Computed values

| compound | symmetry | case | functional | result |
|---|---|---|---|---|
| monoclinic HfO2 | - | Ba-La pair (Ba_Hf–La_Hf) | r2SCAN | metastable (3-/2-) triple acceptor level above the valence band 1.02 eV |
| Ca(OH)Cl | P63mc | (10-10) surface, ending in half a plane of O2H2 over CaCl | r2SCAN | height of occupied surface states above the valence-band maximum (VBM) 0.78 eV; scalar surface stress ½ Tr f (positive if tensile) 0.5 N/m |